First-principles data

1. Lu₃Fe₂Co₆Ni (R3̄m), on the lattice of Y3Fe2Co6Ni: DFT-PBEsol D(E) averaged from about 0.4 eV below to about 0.4 eV above E_F 1.232 states/eV per atom, spin polarization P close to the Fermi level -49.81 %, highest spin moment of any atom 2.389 μB
2. HfNbMo2N4 (P3m1): OFR2 D(E) averaged from about 0.4 eV below to about 0.4 eV above E_F 0.488 states/eV per atom
3. Ca₈Pd₆CuAg (Fmm2), -4.5% biaxial strain in the (100) plane: vdW-DF D(E) averaged from about 0.4 eV below to about 0.4 eV above E_F 0.397 states/eV per atom
4. Mg3MoN3 (Cmcm), +0.8% biaxial strain in the (001) plane: DFT-r2SCAN D(E) averaged from about 0.4 eV below to about 0.4 eV above E_F 0.092 states/eV per atom, energy relative to the unstrained structure 1.175 meV/atom, average in-plane stress (σ_xx + σ_yy)/2 (tensile > 0) 2.315 GPa
5. Ag2BiAsSe4 (Imma), at 1 GPa: DFT-r2SCAN D(E) averaged from about 0.4 eV below to about 0.4 eV above E_F 0.112 states/eV per atom
6. InGaAlSb₃ (Pm): DFT-PBEsol D(E) averaged from about 0.4 eV below to about 0.4 eV above E_F 0.473 states/eV per atom, configurational energy (I4mm ordering taken as zero) -0.778 meV/atom
7. Pt₇NiGe₄ (C2/m): optPBE-vdW D(E) averaged from about 0.4 eV below to about 0.4 eV above E_F 0.381 states/eV per atom
8. CoPtNi₂Si₄ (Amm2), Amm2 order with 50% unlike pairs: DFT-HSE06 D(E) averaged from about 0.4 eV below to about 0.4 eV above E_F 0.222 states/eV per atom
9. ReCu₂Zn (P4/mmm): HSE12s D(E) averaged from about 0.4 eV below to about 0.4 eV above E_F 0.317 states/eV per atom
10. Ti₂VReS₈ (Imm2): TASK D(E) averaged from about 0.4 eV below to about 0.4 eV above E_F 0.289 states/eV per atom
11. TaMo₃O₈ (R3̄): DFT-r2SCAN D(E) averaged from about 0.4 eV below to about 0.4 eV above E_F 0.254 states/eV per atom, spin polarization P close to the Fermi level 99.30 %
12. RuCo₃NiAg₃ (P1), P1 order with 53% unlike pairs: DFT-HSE06 D(E) averaged from about 0.4 eV below to about 0.4 eV above E_F 0.306 states/eV per atom, spin polarization P close to the Fermi level -2.31 %, highest spin moment of any atom 2.223 μB
13. NbMoSe₄ (P3̄m1), -3% uniaxial strain along [11-20]: HSE06+D3(BJ) D(E) averaged from about 0.4 eV below to about 0.4 eV above E_F 0.306 states/eV per atom
14. Na₂ScRuO₆ (P4/mmm), P4/mmm order with 33% unlike pairs: DFT-r2SCAN (remark: doubtful) D(E) averaged from about 0.4 eV below to about 0.4 eV above E_F 0.524 states/eV per atom, spin polarization P close to the Fermi level 30.12 %
15. TaNb₂MoC₄ (P1̄), C2/m order: v2-sregTM D(E) averaged from about 0.4 eV below to about 0.4 eV above E_F 0.367 states/eV per atom
16. Cd₆SnS₃Se₄ (Cm), +1% biaxial strain in the (001) plane: BLYP D(E) averaged from about 0.4 eV below to about 0.4 eV above E_F 0.077 states/eV per atom
17. Ru₂In₃Pb (Pmna): rev-vdW-DF2 D(E) averaged from about 0.4 eV below to about 0.4 eV above E_F 0.590 states/eV per atom
18. CrPt₃As₂ (Ibam): DFT-r2SCAN (remark: not the ground state) D(E) averaged from about 0.4 eV below to about 0.4 eV above E_F 0.537 states/eV per atom, spin polarization P close to the Fermi level 0.88 %, highest spin moment of any atom 2.845 μB
19. Sr₄Ir₄Ga₂SiGe (I4mm): vdW-DF-C09 D(E) averaged from about 0.4 eV below to about 0.4 eV above E_F 0.473 states/eV per atom
20. NbB2 (P63/mmc), on the lattice of WB2: MS-PBEl D(E) averaged from about 0.4 eV below to about 0.4 eV above E_F 0.116 states/eV per atom
21. Ca3HfCrO7 (I4mm): DFT-PBEsol D(E) averaged from about 0.4 eV below to about 0.4 eV above E_F 0.273 states/eV per atom, spin polarization P close to the Fermi level 98.78 %, highest spin moment of any atom 1.815 μB
22. Mg₆SiGe₃ (Cm): TASK D(E) averaged from about 0.4 eV below to about 0.4 eV above E_F 0.242 states/eV per atom
23. Sb₂InSn (Cmmm): rMS-RPBEl D(E) averaged from about 0.4 eV below to about 0.4 eV above E_F 0.514 states/eV per atom
24. Ir₂Ta (Pnma): DFT-HSE06 D(E) averaged from about 0.4 eV below to about 0.4 eV above E_F 0.356 states/eV per atom